{"compound": "InTiPt6", "space_group": "P4/mmm", "method": "PET-MAD-S 1.6 (machine-learned potential)", "remark": "without LO-TO splitting", "highest-frequency Γ mode without LO–TO splitting [cm^-1]": 240}
{"compound": "HfCrCN", "space_group": "P3m1", "method": "MACE-MPA-0 (machine-learned potential)", "remark": "not the ground state; without LO-TO splitting", "highest-frequency Γ mode without LO–TO splitting [cm^-1]": 538}
{"compound": "Nb2Ru", "space_group": "I4/mcm", "method": "PBEsol", "remark": "without LO-TO splitting", "highest-frequency Γ mode without LO–TO splitting [cm^-1]": 273}
{"compound": "CoRuSb2", "space_group": "P21/m", "method": "PET-OMat-S (machine-learned potential)", "remark": "without LO-TO splitting", "highest-frequency Γ mode without LO–TO splitting [cm^-1]": 237}